First-principles data

| formula | case | theory | remark | result |
|---|---|---|---|---|
| In at the Σ7 (321)[-111] symmetric tilt grain boundary in bcc Mo | one solute per 0.93 nm² of boundary area | r2SCAN | only its sign was checked against measurements | Rice-Wang embrittlement energy per solute atom, signed negative for embrittlers and positive for cohesion enhancers, solute not redistributed after cleavage -1.06 eV; Δ(2γ_int), solute left at its as-cleaved site -0.18 J/m^2 |
| W at the metal/ceramic-type coincidence boundary joining Cu(111) to the Si-terminated (111) face of 3C-SiC | area per solute 0.72 nm², supercell with 13:9 surface cells, rotation angle 13.9°, in-plane strains in SiC of -1.4% and -1.4% | r2SCAN | this method missed its lab check; an idealized interface, with no sites tried inside the SiC; the conductor would break within itself first | Rice-Wang ΔW_sep per solute, solute retained on the cleaved Cu surface (< 0 embrittling) 0.97 eV; W_sep(segregated) − W_sep(clean), solute on the Cu free surface 0.22 J/m^2 |
| NiSi (MnP-type), (101) twin boundary, Mo on Si site | one solute per 1.01 nm² of boundary area | RPBE | not checked against measurements; the fracture surfaces are metastable; may depend strongly on the coverage | Rice-Wang change in cleavage work per impurity atom (negative when embrittling), impurity at its minimum-energy site on either cleaved surface 0.01 eV |
| CoSi2(111)/bilayer graphene coincidence interface with Si-terminated CoSi2, Mg on a Si site | one solute atom per 1.10 nm², matched at 3:7 surface cells, rotated by 10.9°, graphene strained by 0.1% and 0.1% | rev-vdW-DF2 | the same calculation in r2SCAN missed its lab check; an idealized interface, with no sites tried inside the graphene | W_sep(with solute) − W_sep(clean) per solute atom (Rice-Wang, solute on the graphene fracture surface) 2.45 eV |
| B at the Σ5 (210)[001] symmetric tilt grain boundary in fcc Au | one solute atom per 0.76 nm² | r2SCAN | only its sign was checked against measurements | Rice-Wang change in cleavage work per impurity atom (negative when embrittling), impurity at its minimum-energy site on either cleaved surface -0.20 eV; change in the Griffith work of interfacial separation due to the solute (most stable site on either fracture surface) -0.04 J/m^2 |
| interstitial O at the Σ3 (112)[1-10] symmetric tilt grain boundary in L12 Al3Sc | one solute per 1.64 nm² of boundary area | RPBE | not checked against measurements; the cut leaves faces that lie above the crystal's plain ones | Rice-Wang embrittlement energy per solute atom, signed negative for embrittlers and positive for cohesion enhancers, solute not redistributed after cleavage -0.46 eV |
| Si solute at the Σ19 (116)/[1-10] symmetrical tilt grain boundary of bcc W | one solute per 0.62 nm² of boundary area | r2SCAN | only its sign was checked against measurements | Rice-Wang change in cleavage work per impurity atom (negative when embrittling), impurity at its minimum-energy site on either cleaved surface -0.58 eV; change in the Griffith work of interfacial separation due to the solute (most stable site on either fracture surface) -0.15 J/m^2 |
| Ni on the Ti site at the (113) twin boundary in C54 TiSi2 | one solute atom per 0.72 nm², Miller indices for the setting with short a, intermediate b and long c | RPBE | not checked against measurements; the fracture surfaces are metastable | Rice-Wang change in cleavage work per impurity atom (negative when embrittling), impurity at its minimum-energy site on either cleaved surface -0.54 eV |